First-principles data

1. α-AlF3(01-12) with one added AlF3 unit, ligand transfer F* + Si(CH3)3(NMe2) → NMe2* + SiF(CH3)3, which hands NMe2 to the added Al atom (originally bonded to 5 F), 1.92 nm² cell: HSE06-D3(BJ)//r²SCAN+rVV10 (remark: r2SCAN+rVV10 missed its lab check on barriers) intrinsic barrier from the adsorbed state 1.45 eV, transition-state energy vs. reactants at infinite separation 0.04 eV, reverse barrier (from the adsorbed state) 0.94 eV
2. α-cristobalite SiO2(101) with 4.9 Q3 silanols (single Si-OH) per nm², reaction O-WCl4* + H2 → O-WHCl3* + HCl (co-reactant's ligand exchange; following O-H* + WCl5 → O-WCl4* + HCl; the grafted W is bonded to one O and one OH of the surface), lateral cell area of 1.63 nm²: rev-vdW-DF2//r²SCAN+rVV10 (remark: r2SCAN+rVV10 missed its lab check on barriers) forward reaction barrier from the adsorbed state 1.08 eV, saddle-point energy relative to the separated reactants 1.00 eV, backward barrier from the adsorbed products 0.18 eV, maximum uphill energy along the full pathway through desorption, from any state to any later one 1.13 eV